Computed values

At the PBEsol level, rhombohedral Al3RhS6 (R-3) (uniaxial [0001] strain of -0.8%) (remark: doubtful) shows a direction-averaged optical dielectric constant of 11.40 and a direction-averaged n(0) of 3.377.